r2SCAN meta-GGA predicts that Ge2 Pt3 Rh1 (No. 26) has a ρλ product along the least favorable axis of 35.5 ×10⁻¹⁶ Ω m².